Compound  Space group  Method  Remark  Mixing enthalpy with respect to Cm Hg$_{4}$SSe$_{3}$ and Cm Hg$_{4}$STe$_{3}$ [meV atom⁻¹]
ordered HgS$_{0.25}$Te$_{0.5}$Se$_{0.25}$  Cm  HSE06  doubtful: it includes the strain energy of another functional's geometry  6.619